{"formula": "Cu2Sb-type MnGeAl", "xc": "DFT (PBEsol)", "formation energy from the elements [eV atom⁻¹]": -0.07}
{"formula": "trigonal ordered Cd0.5Zn0.5Te", "sg": "#156", "xc": "PBEsol+D3(BJ)", "formation energy from the elements [eV atom⁻¹]": -0.27}
{"formula": "tetragonal MoGa2Al", "sg": "#139", "xc": "DFT-LDA", "formation energy from the elements [eV atom⁻¹]": -0.16}
{"formula": "tetragonal AgCuGa2Se4", "sg": "#121", "xc": "PET-OMAD-S (machine-learned potential)", "formation energy from the elements [eV atom⁻¹]": -0.41}
{"formula": "orthorhombic FrPdSe2", "sg": "#63", "xc": "DFT (PBEsol)", "formation energy from the elements [eV atom⁻¹]": -0.50}
{"formula": "Hg4Se3Te", "sg": "R-3m", "xc": "r2SCAN+rVV10", "formation energy from the elements [eV atom⁻¹]": -0.12}
{"formula": "tetragonal V3W5", "sg": "#123", "xc": "HSE06 hybrid DFT", "formation energy from the elements [eV atom⁻¹]": -0.11}
{"formula": "CaNi2Al", "sg": "R-3m", "xc": "WC", "remark": "doubtful: it includes the strain energy of another functional's geometry", "formation energy from the elements [eV atom⁻¹]": -0.37}
{"formula": "tetragonal Y2GeS", "sg": "#122", "xc": "HSE06 hybrid DFT", "formation energy from the elements [eV atom⁻¹]": -1.14}
{"formula": "rhombohedral CuSc2O", "sg": "#160", "xc": "WC", "remark": "doubtful: it includes the strain energy of another functional's geometry", "formation energy from the elements [eV atom⁻¹]": -1.49}
{"formula": "double perovskite Ba2ScTaO6", "sg": "Fm-3m", "xc": "BEEF-vdW", "formation energy from the elements [eV atom⁻¹]": -3.29}
{"formula": "monoclinic InGa6As4Sb3", "sg": "#8", "xc": "rev-vdW-DF2", "remark": "doubtful: it includes the strain energy of another functional's geometry", "formation energy from the elements [eV atom⁻¹]": -0.16}
{"formula": "MgCd3SeTe3", "sg": "Amm2", "xc": "HSE06 hybrid DFT", "formation energy from the elements [eV atom⁻¹]": -0.74}
{"formula": "rhombohedral Pb2Zn3S2Se3", "sg": "#160", "xc": "DFT (PBEsol)", "formation energy from the elements [eV atom⁻¹]": -0.51}
{"formula": "trigonal Pb2ZnI6", "sg": "#162", "xc": "r2SCAN+D3(BJ)", "formation energy from the elements [eV atom⁻¹]": -0.91}
{"formula": "rhombohedral HgCd6SeTe6", "sg": "#160", "xc": "HSE06 hybrid DFT", "formation energy from the elements [eV atom⁻¹]": -0.56}
{"formula": "fluorite TiO2", "xc": "r2SCAN meta-GGA", "formation energy from the elements [eV atom⁻¹]": -3.05, "measured": "TiO2 (phase not stated): formation enthalpy -944.7 kJ/mol, or -3.264 eV/atom (298 K)"}
{"formula": "triclinic Al2SnSi3O11", "sg": "#1", "xc": "rVV10", "formation energy from the elements [eV atom⁻¹]": -2.67}
{"formula": "chalcopyrite CuGaTe2", "xc": "PET-OMat-S+D3(BJ) (machine-learned potential)", "formation energy from the elements [eV atom⁻¹]": -0.21, "measured": "formation enthalpy -168.2 kJ/mol"}
{"formula": "cubic Mn3Pt", "sg": "#221", "xc": "rMS-RPBEl", "remark": "doubtful", "formation energy from the elements [eV atom⁻¹]": -0.03}
{"formula": "rhombohedral ordered Cs1.5Na1.5P", "sg": "#166", "xc": "PET-OMat-S (machine-learned potential)", "formation energy from the elements [eV atom⁻¹]": -0.24}
{"formula": "orthorhombic Pb3CdTe4", "sg": "#47", "xc": "SevenNet-l3i5 (machine-learned potential)", "formation energy from the elements [eV atom⁻¹]": -0.38}
{"formula": "Pt3In4", "sg": "Cmmm", "xc": "r2SCAN meta-GGA", "formation energy from the elements [eV atom⁻¹]": -0.52}
{"formula": "monoclinic Rb2AcLaSe4", "sg": "#10", "xc": "r2SCAN+SOC", "formation energy from the elements [eV atom⁻¹]": -2.10}